DFT results

Sc3Au2Cu (P4/mmm) by SevenNet-0 (machine-learned potential) -> B_0 97 GPa
V2TaNbO8 (Immm) by PBEsol -> B_0 227 GPa
SrCaZnAs2 (Cmc21) by PBEsol -> B_0 49 GPa
Rb2ScAlF4Cl4 (I4/mmm) by PET-MAD-S 1.6 (machine-learned potential) -> B_0 49 GPa
Zn3SeTe2 (P63mc) by PBEsol -> B_0 54 GPa
Pd4MnPt5Ni4 (Amm2) by MACE-MPA-0 (machine-learned potential) -> B_0 201 GPa
BaIn2O4 (Fd-3m) by MACE-MPA-0 (machine-learned potential) -> B_0 100 GPa
BiBr3 (R-3) by PET-OMAD-S+D3(BJ) (machine-learned potential) -> B_0 14 GPa
SrCaN4 (C2) by PBEsol -> B_0 70 GPa
Sc2AsSb (P4/mmm) by PBEsol -> B_0 81 GPa
Sc4N2Se3 (C2/m) by PET-OMAD-S (machine-learned potential) -> B_0 84 GPa
Cd2Hg2ZnSe5 (I-4m2) by PBEsol -> B_0 54 GPa
Rh3Sn4 (R-3m) by SevenNet-l3i5 (machine-learned potential) -> B_0 112 GPa
Sc3AsS2 (C2/m) by PET-OMAD-S (machine-learned potential) -> B_0 99 GPa
TiNb5Ta2C6 (Amm2) by PET-OMAD-S (machine-learned potential) -> B_0 248 GPa
Mo2WPt12 (I4/m) by PET-MAD-S 1.6 (machine-learned potential) -> B_0 250 GPa